Simulation summary

crystal; symmetry; functional; remark; result
CsRbCaH4; I4mm; PBEsol+D3(BJ); -; "reciprocal of the direction-averaged inverse hole effective mass 0.953 m_e; Voigt–Reuss–Hill shear modulus 12.72 GPa; E_VRH 31.54 GPa; single-crystal elastic constant C11 45.93 GPa; single-crystal elastic constant C12 8.64 GPa"
Cd2SnSiP4; I-4; r²SCAN; -; reciprocal of the direction-averaged inverse hole effective mass 0.319 m_e
PbZn3S2Se2; Pm; r²SCAN; -; reciprocal of the direction-averaged inverse hole effective mass 0.713 m_e
InGaAl4N6; Cm; r²SCAN; doubtful; reciprocal of the direction-averaged inverse hole effective mass 0.968 m_e